{"compound": "Co5 Mn1", "space_group": "Cmmm, orthorhombic", "method": "r2SCAN meta-GGA", "magnetic moment per atom [Bohr magnetons per atom]": 2.1}
{"compound": "Cr1 Nb4 Si3", "space_group": "I4/mcm, tetragonal", "method": "r2SCAN meta-GGA", "formation enthalpy [eV per atom]": -0.6}
{"compound": "Fe2 Si2 Y1", "space_group": "I4/mmm, tetragonal", "system": "(116) facet, spin-restricted", "method": "DFT (PBEsol)", "work function φ [eV]": 4.1}
{"compound": "Ni7 O8", "space_group": "Fm-3m, cubic", "system": "(210) facet", "method": "r²SCAN+U", "remark": "may be polar", "specific surface energy [J m-2]": 1.8}
{"compound": "O4 Pd3 Sr1", "space_group": "Pm-3n, cubic", "method": "r²SCAN+rVV10", "theoretical density [g/cc]": 7.91, "energy above the lowest-energy combination of other phases [meV/atom]": -98, "atomisation energy per atom [eV per atom]": 4.68, "Fermi-level density of states [per eV per atom]": 0.13}
{"compound": "Co1 Cu2 O5 Si1", "space_group": "C2/m, monoclinic", "method": "r²SCAN+U", "maximum atomic magnetic moment μ_max [μB]": 2.52, "saturation magnetisation μ_0M_s [T]": 0.00, "energetic preference for ferromagnetism over the lowest-lying alternative ordering [meV per magnetic atom]": -19}
{"compound": "Ni1 O6 Sr2 W1", "space_group": "P21/c, monoclinic", "method": "r2SCAN meta-GGA", "magnetic moment per atom [Bohr magnetons per atom]": 0.0}
{"compound": "K1 O3 Sb1", "space_group": "R-3, rhombohedral", "method": "diffusion Monte Carlo on cohesion (with LDA's fixed nodes)", "E_coh (DMC) [eV per atom]": 4.23}
{"compound": "Ag4 F5 Na1", "space_group": "I4/m, tetragonal", "method": "HSE06 hybrid DFT", "calculated electronic band gap [eV]": 1.7}
{"compound": "Ca1 La2 Se4", "space_group": "I-42d, tetragonal", "method": "HSE06 hybrid DFT", "formation enthalpy [eV per atom]": -2.3}
{"compound": "rocksaline MgMoN2", "method": "HSE06 hybrid DFT", "calculated electronic band gap [eV]": 1.2}
{"compound": "GaGeO3", "space_group": "P-31m", "method": "AFQMC on the volume (against r²SCAN)", "relative change in cell volume on going from DFT to auxiliary-field QMC [%]": -0.1}
{"compound": "As1 S3 Sc4", "space_group": "I4/mmm, tetragonal", "method": "DFT (PBEsol)", "volume per atom [Å³/atom]": 18}
{"compound": "B6 C3 Th2 Y1", "space_group": "P6/mmm, hexagonal", "method": "r2SCAN meta-GGA", "formation enthalpy [eV per atom]": -0.6}
{"compound": "Bi2 F7 Tl1", "space_group": "Cmmm, orthorhombic", "system": "(110) facet", "method": "r²SCAN+rVV10", "specific surface energy [J m-2]": 0.3}
{"compound": "Heusler ScAu2Al", "method": "r2SCAN meta-GGA", "elastic shear modulus [GPa]": 22, "elastic modulus [GPa]": 64}